Simulation summary

When a Ca-for-In substitution in InAs (charge state -1) is calculated with r2SCAN meta-GGA (remark: the host's gap nearly or wholly closes in this functional), the on-site force constant of Ca (in any direction) is 6.5 eV/Å².
When a Ga atom (bonded to 4 O; 3.32 Å from the defect) at an O vacancy (charge 0; the missing O was bonded to 1 In and 3 Zn; nearest metals Zn at 1.6 Å, Zn at 1.8 Å, In at 1.9 Å, Zn at 2.5 Å and Ga at 3.3 Å) in amorphous-phase InGaZnO4 is calculated with HSE06 on r²SCAN geometries (remark: such values missed their lab check; a learned potential made the glass), the quadrupole coupling C_Q of ⁷¹Ga is 10.1 MHz.
When a K-for-Si substitution in sinoite (Si2ON2) is calculated with G0W0 from r²SCAN + r²SCAN relaxation energies (remark: the host's gap may be too narrow; the carriers probably lie mostly on the host's atoms; a doubtful quasiparticle; not converged with the cell's size; not checked against measurements), the transition level above valence band (+2/+1) is 1.45 eV.
When AlHMe2 adsorbed on bare anatase TiO2(101) (coverage 0.86 × 10¹⁴ cm⁻², molecular state) is calculated with r²SCAN+rVV10, the shortest bond from adsorbate H to surface Ti is 1.88 Å, the shortest bond from adsorbate Al to surface O is 1.83 Å and the largest change in Al-H bond length on adsorption is 0.146 Å.
When the aqueous-phase deprotonation [Ce(C2H3O2)(H2O)7]²⁺ → [Ce(C2H3O2)(OH)(H2O)5]⁺ + H⁺ + H2O (ligand, in any protonation state: acetate) is calculated with PBE0-D3(BJ)/SMD//B3LYP-D4 with no outer waters and a literature proton hydration energy (remark: the same calculation in ωB97M-V/SMD missed its lab check; the method's mean absolute error on like measurements is 4.1 log units), the pKa at 25 °C is 9.5.
When the reaction SiH2I2 → SiH2I* + I* on bare Cu(111) (0.88 nm² cell, gas at 10 Pa) is calculated with transition-state theory on rev-vdW-DF2//r²SCAN+rVV10 (remark: this method missed its lab check on sticking probabilities; an upper limit; no saddle was found), the log10 of the reaction probability per collision (250 °C) is 0.0.
We ran r²SCAN on r²SCAN+rVV10 geometries on a Cl atom (bonded to Al, and to Si of the surface) of intact adsorbed AlMe2Cl on bare Si(100), with buckled dimers (p(2×2)) (coverage 0.85 per nm²) (remark: partly dissociated, with a bond stretched by over 18%; at best metastable, as a reacted form is lower) and found that its Bader charge of Cl (ground state) is -0.80 e, its Bader charge of Cl (with the core hole, counting its charge) is -0.08 e and its adsorbate's gain of Bader electrons with the core hole (which overstates the charge transfer) is 0.24.
When EtI adsorbed on Mo(110), with half a layer of O in threefold hollows (2×1) (coverage 0.89 per nm², intact) is calculated with r²SCAN+rVV10, the net Bader charge on the adsorbate is 0.16 e and the work function change on adsorption is -1.05 eV.
When a Ga atom (neighbours O at 1.88, 1.89 and 1.90 Å; nearest metal Ga at 3.02 Å; 2.08 Å from the defect) with the most spin in its sphere at an O vacancy holding two H (charge +1; as H2; the missing O was bonded to 1 In, 2 Ga and 1 Zn; nearest metals Ga at 2.1 Å, Ga at 2.3 Å, In at 2.4 Å, Zn at 2.8 Å and Ga at 3.4 Å) in In-Ga-Zn oxide (amorphous, 2:3:1 metal atomic ratio) is calculated with LAK on r²SCAN geometries (remark: a learned potential made the glass; this form is never the stable one in HSE06), the net s spin on the atom (in its PAW sphere) is 0.130 electrons, the net p spin on the atom (in its PAW sphere) is 0.109 electrons and the net d spin on the atom (in its PAW sphere) is 0.003 electrons.
We ran optB88-vdW//rev-vdW-DF2 on TiF4 (Pnma) (remark: not checked against measurements; has imaginary modes) and found that its formation energy is -3.5 eV per atom. Experiment gives it a formation enthalpy of -1649.3 kJ/mol (298.15 K).
When Si on Hf's site in HfSiO4 (I41/amd) (charge +2, spin 1, about C1 symmetry, nucleus: O with 1 Si at 1.64 Å and 2 Hf at 2.15 to 2.23 Å, 4.46 Å from the atom with the most spin) is calculated with PBEsol on HSE06 geometries (remark: a lower, rearranged state exists; the sign means little, as η is near 1), the quadrupole coupling eQVzz/h of ¹⁷O is 1.80 MHz.
We ran binary-encounter-Bethe (BEB) theory on Hartree-Fock orbitals with an ωB97M-V threshold on gaseous SnCl3(OH) (name: trichloro(hydroxo)tin) (remark: not checked against measurements) and found that its electron-impact ionization rate coefficient (Maxwellian electrons, kT = 2 eV) is 1.3e-16 m³/s, its electron-impact ionization rate coefficient (Maxwellian electrons, kT = 3 eV) is 1.6e-15 m³/s, its electron-impact ionization rate coefficient (Maxwellian electrons, kT = 5 eV) is 1.4e-14 m³/s and its electron-impact ionization rate coefficient (Maxwellian electrons, kT = 10 eV) is 8.3e-14 m³/s.
When a 6-monolayer-thick WSe2 film stacked AbA/BcB/AbA/BcB/AbA/BcB from bottom to top (anion positions in capital letters, lowest atomic plane first) is calculated with optB86b-vdW (remark: not checked against measurements), the lattice constant (fixed at the lone layer's) is 3.297 Å, the interlayer binding energy (per interface) is 24.84 meV/Å², the electrostatic potential step (vacuum above minus below) is -50.8 mV and the out-of-plane 2D polarization (positive upward) is -0.450 pC/m.
When the gas-phase dissociative electron attachment e⁻ + iBu → Me2C=CH2 + H⁻ (parent molecule: isobutyl radical) is calculated with CCSD(T)//ωB97X-D3(BJ) (remark: not checked against measurements), the thermochemical threshold energy at 0 K is 0.54 eV.
When a RuAl bicrystal (CsCl structure type) with Al atoms replaced by Cl at its Σ9 (221)[1-10] symmetric tilt boundary (number of solute atoms per unit GB area = 1.25 nm⁻²) is calculated with PBEsol + Landauer transport (remark: the same calculation in r2SCAN missed its lab check on pure metals' clean boundaries; may not be converged), the specific resistance added to the clean boundary's is 0.219 fΩ m², the specific resistance is 1.04 fΩ m², the mean electron reflection probability is 58.8 % and the Landauer conductance per area is 0.5670 ×10¹⁵ S/m².
We ran transition-state theory on optB88-vdW//r²SCAN+rVV10 on the reaction O-H* + MoCl5 → O-MoCl4* + HCl at a full inhibitor layer of butyl(dimethylamino)dimethylsilane (bound by SiMe2(nBu)(NMe2) + H* → SiC6H15* + C2H7N; 2.1 per nm²), less one molecule per cell, on amorphous SiO2 film surface with an areal OH density of 4.1/nm² (1.45 nm² surface unit cell, gas-phase pressure of 10 Pa) (remark: not checked against measurements; one patch of a glass that a learned potential made; the slab has a lower form; with estimated vibrations) and found that its log10 of the net rate per site in s⁻¹, ignoring competing reactions (250 °C) is 0.8, its log10 of the net rate per site in s⁻¹, ignoring competing reactions (400 °C) is 0.3 and its log10 of the net rate per site in s⁻¹, ignoring competing reactions (550 °C) is 0.1.